Crystal, System, Method, Average gallium–iodine bond length [Å], Mean Ga–O(aqua) distance [Å], nHB donated to outer-shell waters, Count of accepted hydrogen bonds from outer-sphere water
[GaI₂(H₂O)₄]⁺(aq), "oct., spin mult. 1", B3LYP-D4/C-PCM with 12 explicit outer waters, 2.722, 2.052, 7, 3